Calculated properties

At the DFT (r2SCAN) level, BiKO₇P₂ (#1) shows a formation energy of -2.23 eV/atom.
At the hybrid DFT (HSE06) level, Ba₂ZnF₆ (barium zinc fluoride) (#64) shows a formation energy of -3.52 eV/atom.
According to DFT (r2SCAN), the Li-Sm-Hg compound Li₉Sm₃Hg₄ (#5) has a formation energy of -0.27 eV/atom.
At the DFT (r2SCAN) level, CaB2C (R-3m) shows a formation energy of -0.26 eV/atom.
At the DFT (r2SCAN) level, K₃NaPd₂Te₄ (potassium sodium palladium telluride) (#25) shows a formation energy of -0.91 eV/atom.
At the r²SCAN+rVV10 level, Br₃Cl₃Cs₄Rb₂ (#139) shows a formation energy of -2.17 eV/atom.
At the DFT (PBE) level, KBaVSe4 (P21/m) shows a formation energy of -1.25 eV/atom.
According to DFT (r2SCAN), SrCaRe₂O₆ (strontium calcium rhenium oxide) (#31) has a formation energy of -2.30 eV/atom.
At the DFT (r2SCAN) level, TiTaN₂ (titanium tantalum nitride) (#194) (NM calculation) shows a formation energy of -1.48 eV/atom.
According to DFT (r2SCAN), Cs2AgAlC6 (Pmm2) has a formation energy of 0.30 eV/atom.
According to DFT (PBE), La2Co3 (Cmce) has a formation energy of -0.08 eV/atom.
At the DFT (r2SCAN) level, Cl₃CoH₃O (#161) shows a formation energy of -0.93 eV/atom.
At the DFT (r2SCAN) level, Ni₃CuAlSi₃ (nickel copper aluminum silicide) (#25) shows a formation energy of -0.29 eV/atom.
According to r²SCAN+rVV10, vanadium(III) oxyfluoride (VOF) (#92) has a formation energy of -2.98 eV/atom.
At the hybrid DFT (HSE06) level, manganese(II) sulfate (MnSO₄) (#31) shows a formation energy of -1.70 eV/atom. Experimentally, MnSO4 (Cmcm) has a formation enthalpy of -1064 kJ/mol (298 K).
At the DFT (r2SCAN) level, NiF3 (R-3) shows a formation energy of -1.95 eV/atom.
According to DFT (PBE), Ti2SiTe2 (R-3m) has a formation energy of -0.60 eV/atom.
At the r²SCAN+rVV10 level, CsLi2CuS2 (I4/mmm) shows a formation energy of -1.15 eV/atom.
According to r²SCAN+rVV10, CuMoCl₄ (copper molybdenum chloride) (#2) has a formation energy of -1.00 eV/atom.
According to r²SCAN+rVV10, Sr₂CoN₂ (strontium cobalt nitride) (#139) has a formation energy of -0.73 eV/atom.
According to HSEsol, YCuSe₂ (yttrium copper selenide) (#14) has a formation energy of -1.48 eV/atom.
At the DFT (PBE) level, the Pu-Ru-Hg compound Pu₄Ru₃Hg₂ (#164) shows a formation energy of -0.12 eV/atom.
At the r²SCAN+rVV10 level, Cs₂Zn₂BeSe₄ (cesium zinc beryllium selenide) (#21) shows a formation energy of -1.10 eV/atom.
At the r²SCAN+U+rVV10 level, Tl₃CrCl₅ (thallium chromium chloride) (#127) shows a formation energy of -1.20 eV/atom.